Simulation summary

formula; space group; case; theory; result
ZrNi3Zn2; P-3m1; In substituting for Zn (next to 8 Ni), 25% In; OFR2; density of states within about 0.4 eV of the Fermi level 0.624 states/eV per atom
SrZn3; C2/m; (100) surface, 15.2 Å film; HSE06; density of states within about 0.4 eV of the Fermi level 0.443 states/eV per atom
ordered ZrIrCuAl0.75Ga0.25; P-43m, no. 215; -; r²SCAN; "density of states within about 0.4 eV of the Fermi level 0.585 states/eV per atom; energy of mixing from ZrIrCuAl and ZrIrCuGa in the F-43m structure -0.935 meV/atom"
RhPdNiAl; F-43m, no. 216; -; AM05; "density of states within about 0.4 eV of the Fermi level 1.217 states/eV per atom; spin polarisation near the Fermi level -43.09 %; largest spin moment on one atom 0.576 μB"